Calculated properties

crystal; space group; system; theory; λ
BaPd3Ge; Imma, #74; -; linear response in r²SCAN; 0.43
Zr5N6; C2/m, #12; -; linear response in r²SCAN; 0.79
Sc5Co2; C2/c; -; linear response in r²SCAN; 0.76
BaCd4Ge2; P42/mnm; -; linear response in PBEsol; 0.70
RuZn6; Fm-3m, #225; -; linear response in r²SCAN; 0.49
Mo3NiB3; Cmcm, #63; -; linear response in r²SCAN; 0.35
NbTcAl; P4/nmm, #129; -; linear response in r²SCAN; 0.20
SrSi6; Cmcm; -; linear response in r²SCAN; 0.47
SrSmAl4; F-43m; -; linear response in r²SCAN; 0.38
SrPdIn2; Cmcm; -; linear response in r²SCAN; 0.36
Nb8Fe; Fmmm, #69; -; linear response in r²SCAN; 0.72
Zr3TiN4; R-3m; -; linear response in r²SCAN; 0.83
Cu2TeBr; P4mm; -; linear response in r²SCAN; 0.49
In4PS3; I4/mmm, #139; -; linear response in r²SCAN; 0.97
L21 ScPd2In; -; -; linear response in r²SCAN; 0.45
YMgIn; P63/mmc; -; linear response in r²SCAN; 0.12
Th3C2O; Immm, #71; -; linear response in r²SCAN; 0.59
YZnAlGe2; P3m1; -; linear response in r²SCAN; 0.22
Sr2CaGe2N2; P2_1/m, #11; -; linear response in r²SCAN; 0.18
YSc2Pd3; P4/mmm, #123; -; linear response in r²SCAN; 0.37
Ba3Pd6In5; Immm, #71; -; linear response in PBEsol; 0.47
CaRhIn; Pnma, #62; -; linear response in r²SCAN; 0.32
Mg8In; C2/m, #12; spin-orbit: if heavy; linear response in r²SCAN; 0.29
La4P2Br3; P-3m1, #164; -; linear response in PBEsol; 0.41